Computed values

tetragonal MgHg2As2 (P4_2/nmc, #137) by r2SCAN+rVV10 → net magnetic moment μ 0.00 μB/atom
MoGaSi2 (P42/mnm) by r2SCAN → net magnetic moment μ 0.00 μB/atom
monoclinic CuCoAsO5 (P2_1/c, #14) by r2SCAN+U+rVV10 (remark: the magnetic order is undecided) → net magnetic moment μ 0.00 μB/atom
Cu4FeAl3O8 (P-3m1) by r2SCAN+U → net magnetic moment μ 0.00 μB/atom
Ni7Fe22O40 (P-1) by r2SCAN+U → net magnetic moment μ 0.35 μB/atom
rhombohedral FeIn2Se3S (R3m, #160) by r2SCAN+rVV10 (remark: the magnetic order is undecided) → net magnetic moment μ 0.00 μB/atom
orthorhombic RbBaFe3O6 (C222_1, #20) by r2SCAN → net magnetic moment μ 0.00 μB/atom
monoclinic Ga2ZrO5 (P2/c, #13) by r2SCAN → net magnetic moment μ 0.00 μB/atom
trigonal LiCaGe3 (P-3m1, #164) by PBEsol → net magnetic moment μ 0.00 μB/atom
Tl2Mg3PdO8 (R-3m) by r2SCAN → net magnetic moment μ 0.00 μB/atom
orthorhombic AgPdNbO4 (Pmna, #53) by r2SCAN → net magnetic moment μ 0.00 μB/atom
cubic Sc2RuCd (Fm-3m, #225) by r2SCAN+rVV10 → net magnetic moment μ 0.00 μB/atom
CoGaTaS5 (Pnma) by r2SCAN+rVV10 → net magnetic moment μ 0.00 μB/atom
monoclinic Sc4Se5 (C2/m, #12) by r2SCAN+rVV10 → net magnetic moment μ 0.00 μB/atom
Li3MgNi3RuO8 (Cmm2) by r2SCAN+U → net magnetic moment μ 0.00 μB/atom
monoclinic GdO2 (C2/m, #12) by HSE06 → net magnetic moment μ 0.00 μB/atom
monoclinic LiFeRh4Ga6 (C2/m, #12) by r2SCAN → net magnetic moment μ 0.00 μB/atom
trigonal YSi2N3 (P-31m, #162) by r2SCAN → net magnetic moment μ 0.00 μB/atom
orthorhombic Au4S (Cmme, #67) by r2SCAN+rVV10 → net magnetic moment μ 0.00 μB/atom
Cu7O3 (C2/c) by r2SCAN (remark: the magnetic order is undecided) → net magnetic moment μ 0.01 μB/atom
trigonal ZnNbN (P3m1, #156) by r2SCAN (remark: the magnetic order is undecided) → net magnetic moment μ 0.00 μB/atom
monoclinic WAsO4 (C2/m, #12) by r2SCAN → net magnetic moment μ 0.00 μB/atom
chalcopyrite CdGeP2 (I-42d, #122) by r2SCAN → net magnetic moment μ 0.00 μB/atom
triclinic Cu3NiO5 (P-1, #2) by r2SCAN+U → net magnetic moment μ 0.11 μB/atom
tetragonal MnHfTi4N5 (P4/nmm, #129) by r2SCAN → net magnetic moment μ 0.00 μB/atom
Y3N (P63/mmc) by r2SCAN (remark: the magnetic order is undecided) → net magnetic moment μ 0.45 μB/atom
tetragonal TlPbOF (P4/nmm, #129) by r2SCAN+rVV10 → net magnetic moment μ 0.00 μB/atom
CuIn2Si2N5 (P21) by r2SCAN → net magnetic moment μ 0.00 μB/atom
Nd2NI3 (P-1) by vdW-DF-cx (remark: 4f moments left out) → net magnetic moment μ 0.00 μB/atom
orthorhombic Na3TbHfO5 (Fddd, #70) by r2SCAN (remark: 4f moments left out) → net magnetic moment μ 0.00 μB/atom
Ir2OS3 (Pnma) by r2SCAN+rVV10 → net magnetic moment μ 0.00 μB/atom
trigonal Co5Al2Te3 (P3m1, #156) by r2SCAN+rVV10 (remark: the magnetic order is undecided) → net magnetic moment μ 0.56 μB/atom